Computed values

HSE03 gives ScInTe3 (space group Cmc21) a calculated band gap Eg of 0.99 eV. PBEsol gives the (010) surface of ScIn4N5 (space group Cm) (5.3 Å film) a calculated band gap Eg of 0.56 eV. r2SCAN predicts that the (110) facet of orthorhombic Y₂InN (space group Cmcm) (10.3 Å thick film) has a calculated band gap Eg of 0.00 eV. PBEsol predicts that the (112̄0) facet of trigonal Ca₂Au₂PSb (space group P3m1) (6.7 Å thick film) has a calculated band gap Eg of 0.99 eV.